formula; case; functional; remark; low-temperature edge of the ALD window for temperatures scanned from 50 to 400 °C [°C]; upper bound of the ALD temperature window, 50–400 °C scan [°C]
thermal atomic layer deposition of Ir on Ir(111) from IrCl3 and SiH4, with IrCl3 dosed first; doses: 10 Pa for 2 s then 100 Pa for 10 s, with 5 s purges; a mean-field microkinetic model on r²SCAN+rVV10//rev-vdW-DF2 (worse than guessing on published processes); "this model missed its lab check; some by-products' volatility is assumed"; 225; 325